DFT results

Task: estimate the RPBE-D3//r2SCAN+rVV10 result for COS adsorbed on bare Si(100), with buckled dimers (p(2×2)) (coverage 0.85 per nm², intact) (remark: the same calculation in r2SCAN+rVV10 missed its lab check; partly dissociated, with a bond stretched by over 18%).
Answer: adsorption energy, defined as E(adsorbate/surface) − E(surface) − E(free adsorbate) -1.49 eV